First-principles data

## Cu$_{55}$Fe$_{21}$Al$_{19}$P$_{5}$ glass
r²SCAN results
remark: a learned potential made the glass; some cells are partly ordered
density: 7.14 g/cm³

## (SnO$_{2}$)$_{0.844}$(Ga$_{2}$O$_{3}$)$_{0.156}$ glass
r²SCAN with HSE06's shift results
remark: a learned potential made the glass
refractive index at 633 nm: 2.045

## Ta$_{40}$W$_{40}$Si$_{10}$C$_{10}$ glass (at.%)
r²SCAN results
remark: a learned potential made the glass; not converged
thermopower at 300 K: -1.4 μV/K

## Si$_{0.73}$Sc$_{0.27}$O$_{1.333}$N$_{0.354}$ glass
HSE06 results
remark: a learned potential made the glass
calculated gap with tail states: 4.483 eV